DFT results

Compound	Symmetry	Method	Result
GaAs with an AlAs content of 32% and magnesium doping of 10^20.4 cm⁻³, for a growth temperature of 900 °C and an anion share of 0.5	-	VASP (PBEsol with hybrid band edges)	log₁₀ of the hole density in cm⁻³ 18.87; acceptor energy level 0.0323 eV; supersaturation of the dopant 0.328 eV
defect formed by inserting 2 O and 1 H into the 4H polytype of SiC (geometry 729761)	-	our DFT code (PBEsol)	net change in energy since the start -3.42 eV
K₂AgYBr₆	P2₁/c	r2SCAN+rVV10	density ρ 4.02 g/cm³; signed distance to the hull of all other phases (positive above) 17 meV atom⁻¹; cohesive energy 3.58 eV per atom
Na₃LuCl₆	P2₁/c	r2SCAN+rVV10	net magnetization 0.00 μ_B/atom
zavaritskite (bismuthyl fluoride)	-	r2SCAN+D4	net magnetization 0.00 μ_B/atom
Ir5In2Ga4	I4/mmm	r2SCAN	net magnetization 0.00 μ_B/atom
Ca₂NCl (calcium nitride chloride)	R3̄m	r2SCAN	net magnetization 0.00 μ_B/atom
high-k/metal gate stack of HfN over 2.1 nm HfO₂ over 0.5 nm SiO₂ with 3 C incorporated in the oxygen plane	-	our DFT code (LDA)	threshold voltage 0.292 V; log10(JG) -4.03 A/cm²; Qch/q 7.01 10¹²/cm²; effective metal work function 4.49 eV; work of separation (WoS) 9.59 J m⁻²